Calculated properties

baddeleyite (O2Zr), fluorine–chlorine defect pair (F_{i}–Cl_{O}), charge -1, spin 1/2, on the O site with 3 Zr at a mean 2.09 Å, about C1 symmetry, nucleus: O with 4 Zr at 2.12 to 2.27 Å, 2.12 Å from the atom with the most spin; DFT-HSE06; oxygen-17 hyperfine interaction tensor eigenvalue closest to zero 6.41 MHz; principal component of A(¹⁷O) with the second-largest magnitude 8.74 MHz; largest-magnitude principal value of the ¹⁷O hyperfine tensor -11.3 MHz; A_iso^core(¹⁷O) 2.99 MHz
a-InGaO (In:Ga = 1:2), O atom (bonded to 3 In and 1 Ga; to 2 In and 1 Ga without the defect; 2.83 Å from the defect) at interstitial H (charge -1; as H on metal; nearest metals In at 1.8 Å, In at 1.9 Å, Ga at 2.6 Å, Ga at 3.0 Å and Ga at 3.1 Å); DFT-r2SCAN (remark: not checked against measurements; a learned potential made the glass; usually not the lowest form at this charge; includes a lasting rearrangement of the glass; without the cell's charged background, about 0.2 eV higher per unit of positive charge; with the core hole its sign may differ); O 1s binding energy shift in the initial-state approximation, relative to the O mean in the pristine film -0.01 eV; initial-state oxygen 1s core-electron binding energy minus that of the same atom without the defect -0.04 eV
the gas-phase protolysis Ta(N(CH3)2)5 + H2O2 → Ta(N(CH3)2)4(OOH) + HN(CH3)2; ωB97M-V//ωB97X-D3(BJ) (remark: this method missed its lab check on transition metals' reaction enthalpies); enthalpy of reaction at 298 K -73.1 kJ/mol; free enthalpy of reaction Δ_rG at 100 °C and 1 bar -79.4 kJ/mol; free enthalpy of reaction Δ_rG at 200 °C and 1 bar -80.8 kJ/mol; free enthalpy of reaction Δ_rG at 300 °C and 1 bar -82.1 kJ/mol; free enthalpy of reaction Δ_rG at 400 °C and 1 bar -83.4 kJ/mol
amorphous oxide with a metal composition of In:Ga:Zn = 1:2:1, Zn atom (bonded to 3 O; to 4 O without the defect; 2.33 Å from the defect) at an O vacancy holding one H (charge +1; as H on metal; the missing O was bonded to 1 In, 1 Ga and 1 Zn; nearest metals Ga at 1.8 Å, Zn at 2.3 Å, In at 2.6 Å, Ga at 3.2 Å and Zn at 3.3 Å); LAK on r2SCAN geometries (remark: such values missed their lab check; a learned potential made the glass); nuclear quadrupole coupling constant C_Q of ⁶⁷Zn 46.6 MHz
aqueous [Ti(C2H4NO2)(OH)(H2O)3]²⁺ ion, octahedral, singlet, ligand bound by 1 O on N and 1 carbonyl O, protonated at amide N; ligand, in any protonation state: acetohydroxamate; ωB97M-V/SMD//B3LYP-D4 with 12 explicit outer waters; summed IAO partial charge of the outer waters 0.75 e
Ru(0001) with 1 ML of H in fcc sites, C atom (in C8H23N2Si; bonded to 3 H and C; 4.0 Å above the adsorbate-free surface's top heavy atom; one of 2 alike) of reacted SiH2(NEt2)2 (turned into C8H23N2Si (with H from the slab, on Ru)), areal coverage of 0.63 per square nanometer; r2SCAN on r2SCAN+rVV10 geometries (remark: other products may be lower; the hole is probably overscreened in this small cell); Q_Bader of C (final state, incl. core-hole charge) -1.12 e; change in adsorbate Bader electron population from the ground state to the core-hole state (overestimates electron transfer) 0.39
rutile (O2Ti), magnesium–aluminum defect pair (MgTi–AlTi), charge 0, spin 1/2, about C1 symmetry, nucleus: Ti with 6 O at 1.79 to 2.23 Å, 2.23 Å from the atom with the most spin; DFT-HSE06 (remark: a lower, rearranged state exists); isotropic HFCC of titanium-47 0.87 MHz; axial component of the ⁴⁷Ti hyperfine tensor, (A∥ − a_iso)/2 -0.12 MHz; ⁴⁷Ti QCC -46.5 MHz; quadrupolar asymmetry parameter η_Q 0.57; spin density integrated over the atom's Voronoi cell -0.004 electrons; p-projected spin magnetization within the atom's PAW sphere -0.001 electrons
amorphous In-Zn oxide (In:Zn = 1:5), Zn atom (bonded to 4 O; 3.69 Å from the defect) at an O vacancy (charge 0; the missing O was bonded to 1 In and 3 Zn; nearest metals Zn at 1.3 Å, Zn at 1.5 Å, Zn at 2.1 Å, In at 2.6 Å and In at 3.4 Å); LAK on r2SCAN geometries (remark: such values missed their lab check; a learned potential made the glass; includes a lasting rearrangement of the glass); nuclear quadrupole coupling constant C_Q of ⁶⁷Zn 36.8 MHz
amorphous Si3N4 with NH2 and NH surface densities of 4.3 and 4.3 nm⁻², etch step (*N)SiF3 + H2O(g) → *NH + SiF3(OH)(g) (H2O breaking the last Si-N back bond; once the site has reacted with 2 HF), four-coordinate Si site, Si-F = 1.58/1.58/1.58 Å and Si-N = 1.67 Å in the initial state, 1.67 Å bond dissociates, 1.16 nm² periodic cell; transition-state theory on rev-vdW-DF2//r2SCAN+rVV10 (remark: r2SCAN+rVV10 missed its lab check on barriers; a lower path may exist; its edge-sharing tetrahedra may be unusually reactive; one patch of a glass that a learned potential made; one site of one small amorphous model; the surface is metastable, as it has a lower form); log10 of the reaction rate per free site in s⁻¹ from the gas phase at 1 Torr and 25 °C -12.0; log10 of the reaction rate per free site in s⁻¹ from the gas phase at 1 Torr and 250 °C -6.1; log10 of the reaction rate per free site in s⁻¹ from the gas phase at 1 Torr and 600 °C -2.9; log base 10 of the per-second reaction rate constant of the adsorbed species at 25 °C -8.0; log base 10 of the per-second reaction rate constant of the adsorbed species at 250 °C 0.3; log base 10 of the per-second reaction rate constant of the adsorbed species at 600 °C 4.8
hafnon (HfO4Si), zinc replacing hafnium (ZnHf), charge -1, spin 1/2, about Cs symmetry, nucleus: O with 1 Si at 1.62 Å, 1 Hf at 2.16 Å and 1 Zn at 2.16 Å, 2.59 Å from the atom with the most spin; PBEsol on HSE06 geometries (remark: this charge is never the stable one); isotropic ¹⁷O HFCC -3.26 MHz; A_dip(¹⁷O) (A∥ = A_iso + 2A_dip) -3.40 MHz; ¹⁷O quadrupole coupling constant 3.22 MHz; spin density integrated over the atom's Voronoi cell 0.024 electrons
atomic O adsorbed on Si-terminated Mo3Si(110) precovered with 14.8 Si per nm², 1.35 nm² cell; rev-vdW-DF2 (remark: the surface itself rearranges; the layer has a lower arrangement that the search missed); net Bader charge of the adsorbate -1.62 e; change in work function due to adsorption 0.02 eV; highest unscaled harmonic adsorbate frequency ω_max 664 cm⁻¹
Fe (space group Im-3m), brittle cleavage along a (100) sheet of P solutes occupying Fe lattice sites, 3.22 P atoms/nm² (1 per 4 primitive surface cells), charge-neutral supercell, cleaved between atomic layers 1.39 Å apart; DFT-PBEsol; rigid decohesion energy at an opening of 0.25 Å 0.393 J/m2; rigid decohesion energy at an opening of 0.45 Å 1.044 J/m2; rigid decohesion energy at an opening of 0.6 Å 1.604 J/m2; rigid decohesion energy at an opening of 0.65 Å 1.792 J/m2; rigid decohesion energy at an opening of 0.9 Å 2.699 J/m2; rigid decohesion energy at an opening of 1.4 Å 3.986 J/m2
bixbyite In2O3 (space group Ia-3), Os on In's site, charge +1, spin 1, on the In site with 6 O at a mean 2.18 Å, about Ci symmetry, nucleus: Os with 6 O at 1.99 to 2.05 Å, part of the defect and with the most spin; DD-PBE0 on HSE06 geometries (remark: transition-metal guests' couplings missed their lab check; much of the isotropic part may be the PAW potential's error; the PAW potential made test molecules' isotropic parts too large; the orbital term is left out, and may be large; the isotropic part lacks core polarization); A_iso(¹⁸⁹Os) -365 MHz
F diffusion into the Cu(110) surface, 1.8 F·nm⁻², most stable surface site → most stable 2.15–4.3 Å subsurface site; BEEF-vdW + harmonic transition-state theory on rescaled rev-vdW-DF2 geometries and vibrations (remark: not checked against measurements; has an imaginary mode, so a lower structure may lie near; a whole plane shifted sideways, so it may depend on the slab's size; the saddle leads to a state with a displaced host atom); log10 of the rate coefficient in 1/s at 200 °C -19.6; log10 of the rate coefficient in 1/s at 300 °C -14.0; log10 of the rate coefficient in 1/s at 400 °C -10.1
OH-terminated α-cristobalite SiO2(101), 4.9 single SiOH/nm², reaction O-H* + CoCl2(tmeda) → O-CoCl(tmeda)* + HCl (first ligand exchange; tmeda = tetramethylethylenediamine), 1.63 nm² slab cell; rev-vdW-DF2//r2SCAN+rVV10 (remark: r2SCAN+rVV10 missed its lab check on barriers; the saddle may be that of another motion); activation energy with respect to the adsorbed reactant 1.05 eV; apparent activation energy (TS relative to the separated reactants) 0.01 eV; reverse barrier height with respect to the products in their adsorbed state 0.10 eV; maximum uphill energy along the full pathway through desorption, from any state to any later one 1.05 eV
a-GaZnO (Ga:Zn = 5:1), Ga atom (bonded to 4 O; 3.85 Å from the defect) at an O vacancy (charge +2; the missing O was bonded to 2 Ga and 1 Zn; nearest metals Ga at 2.1 Å, Ga at 2.5 Å, Zn at 2.6 Å, Ga at 2.9 Å and Ga at 3.3 Å); LAK on r2SCAN geometries (remark: such values missed their lab check; a learned potential made the glass; includes a lasting rearrangement of the glass); ⁷¹Ga C_Q 26.9 MHz